Computed values

At the PBEsol ΔSCF on r2SCAN+rVV10 geometries level, an In atom (in CH3In; bonded to C, and to 4 Mo of the surface) of reacted InMe3 (split into CH3In (on Mo) and 2 × CH3 (on Mo)) on bare Mo(110) (coverage 0.89 per nm²) (remark: its lab check passed, but had no case like this; its calibration, in a metal, may not carry over; other products may be lower) shows an In 3d5/2 core-electron binding energy (CEBE) from EF on a scale anchored to one measured line of 443.52 eV.

According to r2SCAN with HSE06 band edges, P_i in monoclinic HfO2 (in the growth that favours it most, with chemical potentials relative to the elements of 0 eV for P) (remark: a lower state may be missing; an unsure finite-size correction; not checked against measurements) has a formation energy (charge +5, Fermi level at VBM) of -8.89 eV and a formation energy (charge +4, Fermi level at VBM) of -6.48 eV.